Compound	Space group	Functional	Inelastic mean free path of electrons at 5 eV by G0W0 [nm]	Lifetime of holes at 2 eV by G0W0 [fs]	Inelastic mean free path of holes at 2 eV by G0W0 [nm]
Al2CN	P-4m2	G₀W₀@r2SCAN	5.0	4.1	1.5